Crystal & Case & Functional & Remark & Result \\
\hline
α-quartz SiO$_2$(0001) with 9.7 OH per nm², all in geminal Si(OH)2 pairs & etch step (*O)2SiF(OH) + HF(g) + H2O(g) → (*O)SiF2(OH) + *OH + H2O(g) (HF breaking the Si-O back bond, with H2O as the proton's relay), 1.44 nm² cell & HSE06-D3(BJ)//r²SCAN+rVV10 & r2SCAN+rVV10 missed its lab check on barriers; a higher saddle may lie on the way; the saddle covers only a later part of the step; the saddle covers only part of the step & reverse barrier (from the adsorbed products) 0.66 eV \\
an isolated pair of neutral Br and Re atoms & lowest electronic state found, relative to the separate atoms & scalar-relativistic ωB97M-V & not checked against measurements & interaction energy (0.8 Å apart) 541.5 eV; interaction energy (0.9 Å apart) 335.2 eV; interaction energy (1 Å apart) 211.7 eV \\
monoclinic HfO$_2$ ($\bar{1}$11) surface after fluorination (18.3 × 10¹⁴ F atoms/cm²) & O atom (bonded to C, and to Hf of the surface) of intact adsorbed acetic acid, coverage 0.76 per nm² & PBEsol ΔSCF on r²SCAN+rVV10 geometries & its lab check passed, but had no case like this; the surface is metastable, as it has a lower form; a bond of the surface opens & core-level O 1s binding energy (from the vacuum level of the adsorbate-free surface, calibrated to one measured line) 539.32 eV; core-level O 1s binding-energy shift (relative to the substrate's own line) 1.49 eV \\
Cu(111) with an adatom & reaction CuCl* + pyridine(g) → CuCl(py)* (py = pyridine) at the added Cu atom (originally bonded to 3 Cu), 1.37 nm² cell & rev-vdW-DF2//r²SCAN+rVV10 & not checked against measurements & reaction energy of the ligand's uptake -1.35 eV \\